First-principles data

Q: What does ωB97M-V//ωB97X-D3(BJ) give for formation of the CF3⁻ fragment ion from gas-phase SnH3(CF3)⁻ by neutral loss of SnH3 (remark: not checked against measurements)?
A: The dissociation energy at 0 K is 1.31 eV.

Task: estimate the optB88-vdW//rev-vdW-DF2 result for splitting of CH3NH* into co-products CH3* and NH* on the (111) face of iridium (remark: the same calculation in rev-vdW-DF2 missed its lab check).
Answer: activation barrier from the adsorbed reactant 1.72 eV

Q: What does PBE0-D3(BJ)//ωB97X-D3(BJ) give for the gas-phase reaction e + VO2F → VO2 + F⁺ + 2e (remark: not checked against measurements)?
A: The thermochemical threshold energy at 0 K is 22.92 eV.

Task: estimate the r2SCAN-D4/SMD//B3LYP-D4 result for Ga–O bond cleavage in Ga(OH)F(H2O)-OGa(OH)2(H2O) (a cluster model of Ga2O3) by H2O2 in aqueous solution with the reagent's O–O bond left intact (explicit solvation by 3 extra H2O, etchant conc. 1 M, alternate mechanism to the lowest found, via initial addition of the new ligand to the metal) (remark: this method missed its lab check; the metal has fewer neighbors than in many solids, so may react far more easily than its film; the metal may hold too few waters; ωB97M-V's barriers on metals are below measured ones; forms with a further bridge, which can be much lower, were left out).
Answer: Gibbs energy barrier at 25 °C (largest rise from the reactants or any minimum reached first) 39.8 kJ/mol

Q: What does ωB97M-V//ωB97X-D3(BJ) give for gaseous Mo(iPr)F5 (name: pentafluoro(isopropyl)molybdenum) (remark: not checked against measurements)?
A: The vertical ionization energy is 10.65 eV, the vertical electron affinity is 2.91 eV, the adiabatic electron affinity is 3.49 eV and the anion vertical detachment energy is 4.11 eV.

Task: estimate the LDA + Kubo-Greenwood on PBEsol geometries result for randomly placed Ni vacancies in Ni5Al3 (space group Cmmm) (6.2 per 100 lattice sites, or 10% of the Ni sites, atoms at rest, averaged over directions) (remark: not checked against measurements; may be somewhat high, as the method gives the perfect crystal a resistivity too; a cell changed shape, which a film might not allow).
Answer: residual resistivity 53.5 μΩ cm and residual resistivity per defect concentration 8.6 μΩ cm per % of sites

Task: estimate the LDA result for zinc blende GaN with Sr on 25% of the cation sites and Sn on 25% of the cation sites (stress-free, one quasi-random Ga24Sr12Sn12N48 cell) (remark: not checked against measurements; a structure has almost no gap, so the k-mesh may be too coarse).
Answer: energy relative to the wurtzite phase 66.2 meV per formula unit

Task: estimate the r2SCAN on r2SCAN+rVV10 geometries result for an antipolar Pbca Hf0.5Zr0.5O2 (100) slab in vacuum (6 cation layers) (hkl relative to a 10.0 Å × 5.2 Å × 5.1 Å cell, alternating Hf and Zr cation planes, each surface covered with 3 H2O per 27 Å² cell) (remark: the same calculation in r2SCAN+rVV10 missed its lab check).
Answer: surface energy (mean of both faces, relative to the crystal and free H2O at 0 K) -0.48 J/m2 and energy change from the bare film (per H2O taken up, negative if favorable) -1.360 eV

Q: What does binary-encounter-Bethe (BEB) theory on Hartree-Fock orbitals with an ωB97M-V threshold give for gaseous RhI4 (name: rhodium tetraiodide) (remark: not checked against measurements; its ionization threshold is unsure; Hartree-Fock's electronic state may differ from DFT's)?
A: The electron-impact ionization rate coefficient (Maxwellian electrons, kT = 2 eV) is 1.1e-15 m³/s, the electron-impact ionization rate coefficient (Maxwellian electrons, kT = 3 eV) is 8.1e-15 m³/s, the electron-impact ionization rate coefficient (Maxwellian electrons, kT = 5 eV) is 4.6e-14 m³/s and the electron-impact ionization rate coefficient (Maxwellian electrons, kT = 10 eV) is 2e-13 m³/s.

Task: estimate the vdW-DF2 result for ZnMe2 adsorbed on bare Mo(110) (coverage 0.89 per nm², reacted: split into ZnCH3 (on Mo) and CH3 (on Mo), 1 Zn-C bond opened) (remark: the same calculation in r2SCAN+rVV10 missed its lab check; other products may be lower).
Answer: reactive adsorption energy from the gas (negative if exothermic) -1.45 eV

Task: estimate the TASK on r2SCAN+rVV10 geometries result for 2H-MoSe2:V (P63/mmc, 12.5% Mo-site substitution, [V] = 2.0×10²¹ cm⁻³) (bulk layered structure, periodically repeated neutral impurities, r2SCAN+rVV10 lattice of the pure host, spin-orbit coupling not included) (remark: the same calculation in HSE06 missed its lab check).
Answer: calculated change in the band gap (undoped host with as many holes in jellium) 0.012 eV

Q: What does rev-vdW-DF2 give for COOH on ethylbenzene-modified Ru(0001) (1.3 ethylbenzene molecules nm⁻²) (1.59 nm² cell, PhEt: ethylbenzene)?
A: The shortest bond from adsorbate O to surface Ru is 2.18 Å, the shortest bond from adsorbate C to surface Ru is 2.02 Å, the longest O-C bond length within the adsorbate is 1.35 Å and the O-H bond length within the adsorbate is 0.98 Å.

Task: estimate the RPBE result for Cl-decorated Σ5 (210)[001] symmetric tilt GB in face-centred cubic Cu (1.17 solute atoms/nm²) (remark: the same calculation in r2SCAN missed its lab check).
Answer: segregation energy from its most stable site in bulk Cu (negative if bound) (most stable site) -1.03 eV

Task: estimate the ωB97M-V//ωB97X-D3(BJ) result for gaseous La(CF3) (name: (trifluoromethyl)lanthanum) (remark: not checked against measurements; spin-contaminated).
Answer: adiabatic ionization energy (the cation is rearranged) 3.70 eV

Task: estimate the ωB97M-V//ωB97X-D3(BJ) result for the gas-phase dissociation IrCl3(NH2)⁻ → IrCl3⁻ + NH2 (remark: not checked against measurements; a ground state's spin is unsure).
Answer: dissociation energy at 0 K 2.94 eV

Q: What does LDA on r2SCAN+rVV10 geometries give for a free-standing (001) film of 6 cation layers cut from polar orthorhombic (Pca21) HfO2 (polar axis c, with 3 H2O taken up on each face per 26 Å² cell, faces named by its polarization as cut) (remark: the same calculation in r2SCAN+rVV10 missed its lab check; the film left that phase as it relaxed, and what it became depends on the search; rough, as the bare film leaves this phase)?
A: The energy change from the bare film (per H2O taken up, negative if favorable) is -1.573 eV.

Task: estimate the RPBE on rescaled r2SCAN geometries result for a substrate-free layer, 1.68 nm thick, parallel to the (10-10) plane of hexagonal molybdenum monophosphide (space group P-6m2) (thickness: 12 atomic layers, surfaces: nonequivalent, top termination: P, temperature: 300 K, current direction: [0001]) (remark: not checked against measurements).
Answer: ballistic conductance per width 11.6 G₀/nm, ballistic conductance per cross-sectional area 0.531 ×10¹⁵ S/m², ratio to the bulk's ballistic conductance per area 0.721 and ratio to the bulk's conductivity (at the same constant relaxation time) 0.454

Q: What does LDA give for Zn and Ti co-doped wurtzite GaN (12.5% and 12.5% of cation sites, respectively) (0 GPa, one Ga36Zn6Ti6N48 quasirandom supercell, spatially uniform +P to −P switching through P6_3/mmc) (remark: not checked against measurements)?
A: The switching barrier is 321.2 meV per formula unit, the energy of the reversed state relative to the start, with the dopants left in place is -1.4 meV per formula unit and the spontaneous polarization (half the charge switched along c) is 133.3 μC/cm².

Q: What does r2SCAN-D4//ωB97X-D3(BJ) give for gaseous SiF3(NEt2) (name: (diethylamino)trifluorosilane) (remark: not checked against measurements)?
A: The vertical ionization energy is 8.91 eV and the adiabatic ionization energy is 8.37 eV.

Q: What does LAK on r2SCAN geometries give for an O atom (neighbours Zn at 2.05 Å (which has 4 O), In at 2.18 Å (6 O), In at 2.21 Å (5 O), In at 2.29 Å (5 O); 2.87 Å from the defect) at an O vacancy holding one H (charge +1; as H on metal; the missing O was bonded to 1 In, 1 Ga and 2 Zn; nearest metals Zn at 1.9 Å, Ga at 1.9 Å, In at 2.2 Å, Zn at 2.4 Å and In at 3.4 Å) in amorphous In-Ga-Zn oxide (In:Ga:Zn = 1:1:2) (remark: such values missed their lab check; a learned potential made the glass)?
A: The quadrupole coupling C_Q of ¹⁷O is -2.37 MHz and the field-gradient asymmetry η is 0.83.

Task: estimate the HSE06 result for H_i near the interface of Al0.25Ga0.75N grown pseudomorphically on GaN(0001) (2.7 Å into the GaN from interface 1, the Ga face, (0001), of GaN against Al0.25Ga0.75N, bonded to 1 Ga + 1 N at charge +1, bonded to 3 Ga at charge -1, Fermi level at the VBM of GaN, against H2 molecules) (remark: one site in one model; not checked against measurements).
Answer: formation energy (charge +1) -0.68 eV, formation energy (charge 0) 3.02 eV and formation energy (charge -1) 5.03 eV

Task: estimate the ωB97M(2)//PBE0-D3(BJ) result for the gas-phase reaction NH2I → NHI + H (remark: not checked against measurements).
Answer: bond dissociation enthalpy at 298 K 399.1 kJ/mol

Q: What does rev-vdW-DF2//r2SCAN+rVV10 give for the reaction H(g) → H(surface) on H/RuAl(110) with 23.9 H atoms nm⁻² adsorbed on the originally clean surface (surface area of 1.00 nm² per cell) (remark: r2SCAN+rVV10 missed its lab check; r2SCAN+rVV10's magnetism here may be an artefact)?
A: The mean reaction energy (from zero up to this coverage) is -2.84 eV.

Task: estimate the rev-vdW-DF2 result for solid In(C15H22BN6) (C15H22BN6 has SMILES Cc1cc(C)n([BH-](n2nc(C)cc2C)n2nc(C)cc2C)n1) (molecular crystal, space group Pnma, Z = 4).
Answer: density 1.548 g/cm³, shortest lattice constant 7.698 Å, middle lattice constant 13.326 Å and longest lattice constant 17.234 Å

Q: What does ωB97M-V//ωB97X-D3(BJ) give for the gas-phase protolysis Ru(dmpd)2 + HCOOH → Ru(HCOO)(dmpd) + Hdmpd (Hdmpd: 2,4-dimethyl-1,3-pentadiene, dmpd: 2,4-dimethylpentadienyl) (remark: this method missed its lab check on activation energies; the saddle lies below the separated products; part of the path wasn't followed, so the barrier may be higher)?
A: The activation enthalpy at 298 K (from separated reactants, singlet path) is 35.0 kJ/mol.

Task: estimate the ωB97M-V//ωB97X-D3(BJ) result for the gas-phase dissociative ionization e⁻ + InH2(OMe) → InH(OMe)⁺ + H + 2 e⁻ (remark: not checked against measurements).
Answer: thermochemical threshold energy at 0 K 9.95 eV

Task: estimate the r2SCAN result for an In atom (neighbours O at 2.04, 2.09, 2.13, 2.16 and 2.21 Å; nearest metal Ga at 2.99 Å; 4.52 Å from the defect) at an O vacancy (charge +1; the missing O was bonded to 4 Zn; nearest metals Zn at 1.8 Å, Zn at 2.1 Å, Zn at 2.7 Å, Zn at 2.8 Å and Ga at 3.5 Å) in amorphous In-Ga-Zn oxide (In:Ga:Zn = 1:3:6) (remark: not checked against measurements; a learned potential made the glass; this method's Ga and In couplings were 30 to 70% too small in two measured radicals; the isotropic part lacks core polarization; this form is never the stable one in HSE06).
Answer: isotropic ¹¹⁵In hyperfine coupling 116 MHz, principal ¹¹⁵In hyperfine value (smallest in size) 112 MHz, principal ¹¹⁵In hyperfine value (middle in size) 113 MHz and principal ¹¹⁵In hyperfine value (largest in size) 123 MHz

Q: What does CCSD(T)//ωB97X-D3(BJ) give for the dissociation of an isolated BaF2 molecule into BaF and F⁻ upon capture of a free electron (remark: not checked against measurements)?
A: The thermochemical threshold energy at 0 K is 2.65 eV.

Task: estimate the PBE0-D3(BJ)//ωB97X-D3(BJ) result for the dissociation of an isolated NiOI molecule into NiO and I⁻ upon capture of a free electron (remark: not checked against measurements).
Answer: thermochemical threshold energy at 0 K -0.48 eV

Q: What does DD-PBE0 + transition-state theory with r2SCAN prefactors give for O-site vacancy in 1:5 In:Ga amorphous oxide (cation atomic ratio) (sample #4, 180 atoms) (remark: a learned potential made the glass; not checked against measurements; corrected for the glass's own relaxation)?
A: The log10 of the defect's diffusivity in cm²/s (at 100 °C, Fermi level at the conduction band minimum, with trapping at charge 0) is -35.4, the log10 of the defect's diffusivity in cm²/s (at 200 °C, Fermi level at the conduction band minimum, with trapping at charge 0) is -28.1, the log10 of the defect's diffusivity in cm²/s (at 300 °C, Fermi level at the conduction band minimum, with trapping at charge 0) is -23.2 and the log10 of the defect's diffusivity in cm²/s (at 400 °C, Fermi level at the conduction band minimum, with trapping at charge 0) is -19.8.

Q: What does r2SCAN-D4//ωB97M-V give for the gas-phase reaction AlCl3 + H2O → AlCl2(OH) + HCl (remark: not checked against measurements; the saddle lies below the separated products; the reactants first form a complex; the barrier from the reactants' complex may be much higher)?
A: The activation enthalpy at 298 K (one step, from separated reactants) is -30.2 kJ/mol.

Q: What does r2SCAN give for layered hexagonal (held flat) AlN with Hf on 12.5% of the cation sites and compensating vacancies on 4.17% of the cation sites (stress-free, one quasi-random Al40Hf6N48 cell) (remark: not checked against measurements)?
A: The lattice constant a is 3.349 Å and the lattice constant c is 4.245 Å.